DFT results

| compound | symmetry | functional | elastic constant C11 [GPa] | elastic constant C12 [GPa] | elastic constant C13 [GPa] | elastic constant C22 [GPa] | elastic constant C23 [GPa] | elastic constant C33 [GPa] |
|---|---|---|---|---|---|---|---|---|
| CaW₂B₆ | Immm, no. 71 | DFT (r2SCAN) | 421 | 149 | 97.8 | 408 | 164 | 488 |